First-principles data

Sb2Se2Te, freestanding sheet, -1.5% in-plane biaxial strain
functional: SevenNet-0 (machine-learned potential)
lowest optical phonon at the zone centre (negative if imaginary): 35.10 cm⁻¹

wurtzite gallium phosphide
functional: GGA-PBE
lowest optical phonon at the zone centre (negative if imaginary): 77.74 cm⁻¹

ScGaS3 (P3m1, no. 156)
functional: PBE+D3(BJ)
lowest optical phonon at the zone centre (negative if imaginary): 56.15 cm⁻¹
mean electronic relative permittivity: 6.989
long-wavelength refractive index (mean over directions): 2.644

TaW (Cmmm, no. 65), uniaxial [010] strain of -4.5%
functional: MACE-MPA-0 (machine-learned potential)
lowest optical phonon at the zone centre (negative if imaginary): 121.4 cm⁻¹

Heusler TiFe2Sn (Fm-3m), -1.5% biaxial strain in the (001) plane
functional: GGA-PBEsol
lowest optical phonon at the zone centre (negative if imaginary): 228.0 cm⁻¹

MoN (P63/mmc), +2% biaxial strain in the (0001) plane
functional: r²SCAN
lowest optical phonon at the zone centre (negative if imaginary): 111.1 cm⁻¹

wurtzite silicon carbide, +1.5% isotropic strain within the (0001) plane
functional: GGA-PBE
lowest optical phonon at the zone centre (negative if imaginary): 255.8 cm⁻¹

SrHfP2 (R-3m, no. 166), pressurized to 0.5 GPa
functional: GGA-PBEsol
lowest optical phonon at the zone centre (negative if imaginary): 109.0 cm⁻¹

ordered Nb0.5Ta0.5 (Cmmm, no. 65)
functional: GGA-PBEsol
lowest optical phonon at the zone centre (negative if imaginary): 119.8 cm⁻¹

ScBiSe2Te (R3m, no. 160)
functional: PBE+D3(BJ)
lowest optical phonon at the zone centre (negative if imaginary): 46.28 cm⁻¹

MgZnO2 (P3m1), +2% biaxial strain in the (11-20) plane
functional: LDA
lowest optical phonon at the zone centre (negative if imaginary): 119.6 cm⁻¹

ordered Sc0.8Ga0.2N (C2/m, no. 12)
functional: PET-OMat-S (machine-learned potential)
lowest optical phonon at the zone centre (negative if imaginary): 100.8 cm⁻¹